Simulation summary

At the rev-vdW-DF2 level, RuO4 adsorbed on Mo(110), with half a layer of O in threefold hollows (2×1) (coverage 0.89 per nm², intact) (remark: partly dissociated, with a bond stretched by over 18%; at best metastable, as a reacted form is lower in r2SCAN+rVV10; a bond of the surface opens) shows a minimum O-Mo distance between adsorbate O and surface Mo of 2.05 angstrom.